Calculated properties

compound	system	method	remark	result
initially bare 4H-SiC(11-20), after adsorbing 11.2 HF per nm²	1.07 nm² cell	r²SCAN+rVV10	a rebuilt layer, which a real surface needn't reach; from a provisional projection	avg. ICOHP(Si–C) before modification (intact back bonds, lifted surface Si bound to 2 added F) -9.25 eV; avg. intact Si-C back-bond ICOHP (after modification, lifted surface Si bonded to 2 added F) -7.59 eV
diamond(100)-(2×1), with one H on each dimer atom, after replacing 11.9 H per nm² by Br	1.01 nm² cell	r²SCAN+rVV10	a rebuilt layer, which a real surface needn't reach; from a provisional projection	initial-state average ICOHP of the back bonds to C left unbroken, for surface C that gains 1 added Br neighbors -11.08 eV; mean ICOHP per intact C–C back bond in the modified surface, surface C carrying 1 added Br -10.71 eV